Calculated properties

Task: estimate the ωB97X-D3(BJ) result for gaseous CMe (name: methylcarbon).
Answer: Hirshfeld charge of the carbon centre -0.10 e, Hirshfeld fragment charge of the CH3 ligand 0.10 e, Hirshfeld spin population on the central C atom 0.82 and spin population on the CH₃ ligand from Hirshfeld analysis 0.18

Q: What does ωB97X-D3(BJ) give for gaseous CMe⁻ (triplet, anion of: methylcarbon)?
A: The Hirshfeld charge of the carbon centre is -0.71 e, the Hirshfeld fragment charge of the CH3 ligand is -0.29 e, the Hirshfeld spin population on the central C atom is 1.65 and the spin population on the CH₃ ligand from Hirshfeld analysis is 0.35.

Task: estimate the ωB97X-D3(BJ) result for gaseous CMe⁺ (singlet, cation of: methylcarbon).
Answer: Hirshfeld charge of the carbon centre 0.43 e and Hirshfeld fragment charge of the CH3 ligand 0.57 e